compound & symmetry & system & functional & result \\
\hline
intermetallic LaHfPd6 & Fm-3m, cubic & spin-orbit: if heavy & the bands' velocities (r²SCAN, with PBEsol's spin-orbit correction) & plasma energy in r2SCAN 3.86 eV \\
intermetallic Ti5Tl & R32, rhombohedral & - & r²SCAN & volume 18.0 Å³/atom \\
Ba5(BO3)3(CN) & C222_1, orthorhombic & - & r²SCAN's bands fitted to HSE06's (with spin-orbit coupling) & band gap of the bands used, in HSE06 with spin-orbit coupling 5.06 eV \\
CdGaON & Pmn2_1, orthorhombic & temperature: 300 & r²SCAN & lattice thermal conductivity in its best direction at 300 K by the Boltzmann equation in r2SCAN 29.60 W/(m K); mean lattice thermal conductivity with one isotope of each element at 300 K by the Boltzmann equation in r2SCAN 23.94 W/(m K); share of the heat-carrying phonons' scattering that is by four-phonon collisions at 300 K by the Boltzmann equation in r2SCAN 10.3 %; free path beyond which half of the heat is carried at 300 K by the Boltzmann equation in r2SCAN 54.2 nm; lattice thermal conductivity along a at 300 K by the Boltzmann equation in r2SCAN 29.60 W/(m K); lattice thermal conductivity along b at 300 K by the Boltzmann equation in r2SCAN 16.88 W/(m K) \\